First-principles data

Task: estimate the HSE06 hybrid DFT result for a vacancy of Hf next to a vacancy of O in HfO2 (Pca21) (charge -1, spin 1/2, on the O site with 3 Hf at a mean 2.10 Å, about C1 symmetry, nucleus: O with 3 Hf at 2.06 to 2.21 Å and 1 O at 2.22 Å, 2.22 Å from the atom with the most spin) (remark: this charge is never the stable one; the electron may be partly the host's own).
Answer: PAW-sphere p spin population of the atom 0.238 electrons

Q: What does r²SCAN on r²SCAN+rVV10 geometries give for a surface Rh atom (bonded to 9 Rh, and to Cl of the adsorbate; level with the adsorbate-free surface's top heavy atom; one of 10 alike) beside reacted GeCl4 (split into Ge (on Rh) and 4 × Cl (on Rh)) on clean Rh(111) surface (coverage 1.01 per nm²) (remark: other products may be lower)?
A: The Q_Bader of Rh (ground state) is 0.08 e, the Bader charge on Rh in the core-hole state, including the charge of the hole is -0.05 e and the full span of initial-state Rh 3d5/2 XPS shifts within the set of like atoms (highest − lowest) is 0.18 eV.

Q: What does transition-state theory on r²SCAN+rVV10 give for the reaction C3H9OSi* + H* → C3H10OSi at a full inhibitor layer of (dimethylamino)trimethylsilane (bound by SiMe3(NMe2) + H* → SiC3H9* + C2H7N; 2.8 per nm²) on amorphous SiO2 with 4.1 OH per nm² (1.45 nm² cell) (remark: this method missed its lab check on layers' densities and losses; a lower path may exist; an unconfirmed saddle; one patch of a glass that a learned potential made; the loss may only thin the layer; the slab has a lower form; with estimated vibrations)?
A: The base-10 logarithm of the per-site net rate in s⁻¹ at 150 °C, assuming no competing reactions is -5.6, the base-10 logarithm of the per-site net rate in s⁻¹ at 250 °C, assuming no competing reactions is -1.4, the base-10 logarithm of the per-site net rate in s⁻¹ at 350 °C, assuming no competing reactions is 1.1 and the base-10 logarithm of the per-site net rate in s⁻¹ at 450 °C, assuming no competing reactions is 2.8.

Q: What does r²SCAN on r²SCAN+rVV10 geometries give for the reaction Si-O + HF → Si-F + H-O of one molecule with one Si-O bond in amorphous SiOₓ with x = 1.5 (modelled as Si44O66) (lowest found in a search over such bonds) (remark: the same calculation in r2SCAN+rVV10 missed its lab check on reaction energies; the glass is a bond-switching model)?
A: The ΔE_r with respect to the isolated gas molecule and the empty glass host (exothermic if < 0) is -0.55 eV.

Q: What does r²SCAN+rVV10 give for the reaction MoOCl4 → MoOCl3* + Cl* on clean a-Al2O3 surface (1.11 nm² cell) (remark: not checked against measurements; one patch of a glass that a learned potential made)?
A: The ΔE, separated reactants → adsorbed products, annealed surface is -3.06 eV.

Q: What does B2GP-PLYP-D3(BJ)//ωB97X-D3(BJ) give for the gas-phase ion-pair formation e⁻ + SnMe3(NHtBu) → SnMe3⁻ + NHtBu⁺ (rearranged) + e⁻ (remark: not checked against measurements)?
A: The 0 K thermochemical threshold energy is 6.45 eV.

Task: estimate the RPBE//rev-vdW-DF2 result for CH2CHC(O)CHCCHC* → CHCHC(O)CHCCHC* + H* on Ru(0001) (remark: not checked against measurements).
Answer: energy change of the surface reaction, each species adsorbed on its own -0.18 eV

Q: What does LAK on r²SCAN geometries give for an O atom (bonded to 1 In, 1 Ga and 1 Zn; 2.11 Å from the defect) at interstitial H (charge -1; as a hydroxyl; nearest metals Zn at 2.4 Å, Zn at 2.5 Å, Ga at 2.5 Å, Zn at 2.9 Å and Zn at 3.1 Å) in amorphous InGaZnO4 generated with a cooling rate of 270 K/ps (remark: such values missed their lab check; a learned potential made the glass; metals trap two of the electrons, and in HSE06 such forms are almost never as stable as charge +1)?
A: The ¹⁷O QCC (C_Q) is -3.50 MHz.

Task: estimate the r2SCAN meta-GGA result for slip by 1/2[1-10] on the (111) plane in Au (Fm-3m, No. 225) (remark: not checked against measurements).
Answer: unstable stacking energy, atoms relaxed laterally as well as along the fault normal 75.3 mJ/m² and u_max/u_slip on the γ-line, relaxed both normal to the plane and sideways 0.28

Task: estimate the r²SCAN ΔSCF on r²SCAN+rVV10 geometries result for a surface Co atom (bonded to H and 9 Co, and to C of the adsorbate; 0.1 Å above the adsorbate-free surface's top heavy atom) beside reacted RuCp2 (split into C10H9Ru (on Co) and H (on Co)) on clean Co(0001) surface (coverage 1.19 per nm²) (remark: its lab check passed, but had no case like this; its calibration, in a metal, may not carry over; other products may be lower; about the mean of a spin-split line).
Answer: Co 2p3/2 binding energy (referenced to the Fermi level, calibrated to one measured line) 778.30 eV

Task: estimate the RPBE//rev-vdW-DF2 result for CH3CH2I on the (110) surface of molybdenum precovered with 2.7 CH2CHCH2 species per nm² (1.12 nm² cell) (remark: the same calculation in rev-vdW-DF2 missed its lab check on clean surfaces).
Answer: ΔE_ads (negative for stable adsorption) -0.14 eV and ΔE_ads relative to the clean surface (positive = weaker adsorption) 0.41 eV

Q: What does RPBE//r²SCAN+rVV10 give for the reaction H* + H* → H2(g) (recombinative desorption) at two neighbouring top atoms (Si-H and Si-H) on H-covered (0001) surface of 4H-SiC (0.98 nm² cell) (remark: not checked against measurements)?
A: The net reaction energy to the desorbed, separated products is 2.85 eV.

Task: estimate the rev-vdW-DF2 result for the reaction TiF* → Ti* + F* on Al-terminated γ-TiAl(110) (remark: this method puts whole depositions too far uphill).
Answer: energy change of the surface reaction, each species adsorbed on its own 0.75 eV

Task: estimate the DD-RSH-CAM result for As_i in ordered Hf0.5Zr0.5O2 (P-1, No. 2) (an ordered alloy) (remark: a lower state may be missing; an unsure finite-size correction; this method missed its lab check).
Answer: transition level (5+/3+) above E_v 2.00 eV and transition level (5+/3+) below E_c 4.51 eV

Task: estimate the RPBE//rev-vdW-DF2 result for CCF3 on Ir(111) (remark: the same calculation in rev-vdW-DF2 missed its lab check).
Answer: formation energy w.r.t. CH4(g) + HF(g) + H2(g) 3.89 eV

Task: estimate the transition-state theory on optB88-vdW//r²SCAN+rVV10 result for HfCl4 adsorbed on a full inhibitor layer of (dimethylamino)dimethyl(octyl)silane (bound by SiMe2(nOct)(NMe2) → SiC12H28N* + ½ H2; 1.3 per nm²), less one molecule per cell, on clean Cu(111) surface (1.48 nm² cell, gas at 10 Pa) (remark: not checked against measurements; with estimated vibrations).
Answer: log10 θ_eq of the intact molecule at 250 °C, neglecting reactions -0.4